Compound, Symmetry, System, Theory, Result
chalcopyrite AgAlS2, I-42d, "+2.4% biaxial strain in the (110) plane, other dimensions held", r²SCAN, mean nearest-neighbour distance 2.361 Å; d_min(Ag–first shell) 2.602 Å; longest Ag–neighbour distance in the first coordination sphere 2.627 Å
K2BaSnI6, R3, +1.6% uniaxial strain along [11-20], HSE06, lowest zone-centre optic mode frequency (negative when imaginary) 29.10 cm-1
PdSi₂P₃, "Imm2, #44", -, GGA-PBEsol, aggregate compressional wave velocity VP 6.721 km/s; transverse sound velocity vt of the polycrystalline aggregate 3.578 km/s; θD from elastic constants 453.1 K
ordered Hg₀.₂₅Cd₀.₂₅Zn₀.₅Se, "Pmm2, #25", -, TASK, calculated bandgap 1.5 eV
Mg3YAu4, P4/mmm, -, OFR2, mean atomic volume 19 Å3/atom
Zn₂PtPdIr₂Ca₄, "Cm, #8", -, PET-OMAD-S (machine-learned potential), mean atomic volume 20 Å3/atom
Ga₂Te₂S, "Cc, #9", -, PET-OMat-S (machine-learned potential), transverse sound velocity vt of the polycrystalline aggregate 1.732 km/s; θD from elastic constants 180.7 K
AlGaInN₃, "P3m1, #156", "biaxially strained by -3% in the (112̄0) plane, cell otherwise fixed", HSE06, calculated minimum direct band gap 2.176 eV
Na2ZnSnCl6, R3, -, r²SCANh, calculated minimum direct band gap 4.146 eV
NiAgP, "F4̄3m, #216", -, PET-OMat-S (machine-learned potential), mean atomic volume 15 Å3/atom
ZnTi₄, "I4/mmm, #139", +1.2% isotropic strain within the (100) plane, r²SCAN+D3(BJ)-ATM, mean atomic volume 17 Å3/atom
AlLa₃, "I4/mmm, #139", -, r²SCAN, ρ × λ parallel to the c axis 11.94 10⁻¹⁶ Ω m²